DFT results

## O3SnZr (No. 148)
r2SCANh results
atomic volume: 18.2 Å³/atom

## IrMgS3Sb (No. 4)
r2SCAN+rVV10 results
incompressibility: 103 GPa

## Mn5Sc2S8 (I4/mmm)
r2SCAN results
R(58.4 nm) from TDDFT: 10.9 %
R(30.4 nm) from TDDFT: 0.37 %
TDDFT absorption depth at 58.4 nm: 15.1 nm
TDDFT absorption depth at 30.4 nm: 27.5 nm

## MnPd2 (No. 71), compare: structure
RPBE results
RPBE equilibrium volume: 15.50 Å³/atom
E_form (GGA-RPBE): -0.293 eV per atom
maximum local magnetic moment (RPBE): 3.93 Bohr magnetons